Calculated properties

* attack of aqueous HF2⁻ that breaks the Si–Si bond of the Si cluster model SiH3-SiH3, 1 further explicit water, etchant at 1 mol/L, associative path: r²SCAN-D4/SMD//B3LYP-D4 (remark: this method missed its lab check; the change with temperature is unreliable; with so few waters the barrier may be far off) log10 of the Eyring rate per bond in s⁻¹ (80 °C, 1 mol/L of etchant) -1.2
* amorphous ternary oxide containing indium and gallium in a mole ratio of 1 to 1, In atom (bonded to 5 O; 3.58 Å from the defect) at an O vacancy holding two H (charge +2; as one H on metal and a hydroxyl; the missing O was bonded to 3 Ga; nearest metals Ga at 1.9 Å, Ga at 2.0 Å, Ga at 2.4 Å, In at 3.3 Å and Ga at 3.3 Å): DFT (r2SCAN) (remark: such values missed their lab check, which had only other elements; a learned potential made the glass; the sign means little, as η is near 1) quadrupole coupling C_Q of ¹¹⁵In -364 MHz, field-gradient asymmetry η 0.96
* CH3CH2OH* → CH2CH2OH* + H* on Ru(0001) precovered with 9.8 O/nm², 1.02 nm² cell: RPBE//rev-vdW-DF2 (remark: any barrier to entering the layer is left out) energy of the transition state relative to the gas-phase reactant 1.09 eV
* RuCl2(CO)3 adsorbed on Ru/Si-terminated CsCl-type RuSi(110) precovered with 6.2 CH3 per nm², 0.97 nm² cell: rev-vdW-DF2 (remark: the surface itself rearranges; the layer rearranges into a higher form than its reference, and a lower one may exist; an adsorbed state may be short-lived) net Bader charge on the adsorbate -1.18 e, work function change on adsorption 0.42 eV, highest harmonic wavenumber of the adsorbate 2040 cm-1
* (0001)-oriented β-Si3N4 with 6.0 NH2 and 6.0 NH surface species per nm², band of the antisymmetric Si-N stretch of NH bonded to two Si (one mode per cell) at the reacting site after the step N-H* + SiH3(NiPr2) → N-SiH3* + HNiPr2, 1.5 nm² cell: rev-vdW-DF2 (remark: the product may have lower forms) mean length of the stretching bonds 1.725 Å
* rutile SnO2 (No. 136), aluminum–indium defect pair (Al(Sn)–In(Sn)), charge -1, spin 1/2, about Cs symmetry, nucleus: Al with 6 O at 1.86 to 2.06 Å, part of the defect, 2.06 Å from the atom with the most spin: hybrid DFT (HSE06) quadrupole coupling eQVzz/h of ²⁷Al -2.70 MHz, field-gradient asymmetry η 0.37, net spin on the atom (in its Voronoi cell) -0.008 electrons, net s spin on the atom (in its PAW sphere) -0.002 electrons, net p spin on the atom (in its PAW sphere) -0.003 electrons, net d spin on the atom (in its PAW sphere) -0.002 electrons
* Pt2Al3 (No. 164): PBEsol on rescaled r²SCAN geometries (remark: not checked against measurements) bulk ballistic conductance per area at 300 K (along [11-20]) 0.485 ×10¹⁵ S/m²
* Au (Fm-3m), Cu on Au's site at the coherent twin boundary on (111): r²SCAN (VASP) (remark: this method missed its lab check; no larger than its uncertainty) change in the fault energy per 1% of sites (estimated for a dilute random solution) -0.1 mJ/m²
* clean (001) face of HfO2 in the monoclinic phase, surface Hf atom (bonded to 6 O; 0.7 Å below the adsorbate-free surface's top heavy atom) beside intact adsorbed Mo(CO)6, coverage 0.95 per nm²: r²SCAN on r²SCAN+rVV10 geometries (remark: the surface is metastable, as it has a lower form; a bond of the surface opens) Bader charge of Hf (ground state) 2.62 e, Bader charge of Hf (with the core hole, counting its charge) 2.75 e
* HfF4(-111), ligand transfer F* + SiCl2(CH3)2 → Cl* + SiFCl(CH3)2, which hands Cl to a top Hf atom (originally bonded to 6 F), 1.78 nm² cell: transition-state theory on RPBE//r²SCAN+rVV10 (remark: r2SCAN+rVV10 missed its lab check on barriers) log10 of the rate of crossing the barrier in s⁻¹ (from the gas at 1 Torr, per free site, 150 °C) -18.4, log10 of the rate of crossing the barrier in s⁻¹ (from the gas at 1 Torr, per free site, 250 °C) -15.0, log10 of the rate of crossing the barrier in s⁻¹ (from the gas at 1 Torr, per free site, 350 °C) -12.7
* In-Ga-Zn oxide (amorphous, 3:2:1 metal atomic ratio), Zn atom (bonded to 4 O; 3.64 Å from the defect) at an O vacancy (charge 0; the missing O was bonded to 1 In, 1 Ga and 1 Zn; nearest metals In at 1.8 Å, Ga at 2.5 Å, Zn at 2.6 Å, Zn at 2.7 Å and In at 3.3 Å): HSE06 on r²SCAN geometries (remark: such values missed their lab check; a learned potential made the glass; it may ionize in a larger cell; the sign means little, as η is near 1) quadrupole coupling C_Q of ⁶⁷Zn -19.0 MHz
* MoP (P-6m2), free-standing 1.13 nm thick (11-20) film, 7 atomic layers, with 5.6 H atoms/nm² adsorbed in an ordered layer on the top face, 300 K, current along [0001]: DFT (r2SCAN) (remark: not checked against measurements; magnetic here, unlike the bulk, perhaps spuriously; functionals differ widely on its moments) ballistic conductance per width 6.13 G₀/nm, ballistic conductance per cross-sectional area 0.419 ×10¹⁵ S/m², ratio to the bulk's ballistic conductance per area 0.571, ratio to the bulk's conductivity (at the same constant relaxation time) 0.328, share of the ballistic conductance in the majority spin channel 56 %, ratio to the clean film's ballistic conductance (along the same crystal direction) 0.907
* the reaction HCOOH* → COOH* + H* on Ir(111) precovered with 7.8 Cl per nm², 1.03 nm² cell: RPBE//rev-vdW-DF2 (remark: not checked against measurements; the layer rearranges into a higher form than its reference, and a lower one may exist; the search may have missed a lower arrangement of the layer) reaction energy (each species adsorbed separately) 0.58 eV
* the transition state of the gas-phase ligand exchange Mo((CH3)3CN)2Cl2 + Si2H6 → MoH((CH3)3CN)2Cl + SiH3SiH2Cl, singlet path: ωB97X-D3(BJ) Si-Cl distance (forming bond) 2.33 Å, Si-Cl Mayer bond order (forming bond) 0.66
* GaAs(110) passivated with one OH group on every outermost Ga and one H atom on every outermost As, band of the bend of OH bonded to Ga (mixed with the rock of CH3 bonded to Si; the lower in wavenumber of 2 such; 2 modes per cell) at the reacting site after the step O-H* + SiMe3(NMe2) → O-SiMe3* + HNMe2, 1.4 nm² cell: r²SCAN+rVV10 (remark: the product may have lower forms) harmonic wavenumber of the band's lowest mode 833 cm-1, harmonic wavenumber of the band's highest mode 841 cm-1
* AlCp adsorbed on Al/Cu-terminated θ-CuAl2(101): optB88-vdW//rev-vdW-DF2 (remark: the same calculation in rev-vdW-DF2 missed its lab check on binding energies) harmonic free energy of adsorption at 10 Pa (200 °C) -0.37 eV, harmonic free energy of adsorption at 10 Pa (300 °C) -0.13 eV, harmonic free energy of adsorption at 10 Pa (400 °C) 0.10 eV